First-principles data

PET-OMAD-S (machine-learned potential) predicts that Zn2In2GaGe in P-1 (P-1 order with 33% unlike pairs) (remark: doubtful) has an E − E(P1 ordering) of 3.098 meV per atom.

SevenNet-l3i5 (machine-learned potential) gives Ba2SiGeTe6 in P-1 (P-1 order with 0% unlike pairs) an E − E(P1 ordering) of -2.341 meV per atom.

HSE06 gives NaGaCl3Br in Cm (Cm order with 44% unlike pairs) (remark: doubtful: it includes the strain energy of another functional's geometry) an E − E(P1 ordering) of -2.204 meV per atom.

r2SCAN0 predicts that MgGaAlS3Se in Cc (remark: doubtful: it includes the strain energy of another functional's geometry) has an E − E(P1 ordering) of 41.95 meV per atom.

HSE06 predicts that Cd2 S1 Se3 Sn1 in Cc, #9 has an E − E(P1 ordering) of 73.92 meV per atom.

rev-vdW-DF2 predicts that Y2CBrCl in Cm (Cm order) has an E − E(P1 ordering) of 0.000 meV per atom.

M06-SX gives SrAg2GeS3Se in P21 (remark: doubtful: it includes the strain energy of another functional's geometry) an E − E(P1 ordering) of -0.535 meV per atom.

LDA gives S1 Se3 in C2, #5 (C2 ordering, 50% unlike pairs) (remark: doubtful: it includes the strain energy of another functional's geometry) an E − E(P1 ordering) of -2.456 meV per atom.

r²SCAN gives Cs2H2SSe in P-1 (P-1 order with 100% unlike pairs) (remark: doubtful: this method may have relaxed the cell to another structure than the given one) an E − E(P1 ordering) of -1.166 meV per atom.

HSE06 predicts that Ag1 Hg1 Li1 S3 Sn1 Te1 in Cm, #8 (remark: doubtful: it includes the strain energy of another functional's geometry) has an E − E(P1 ordering) of 42.44 meV per atom.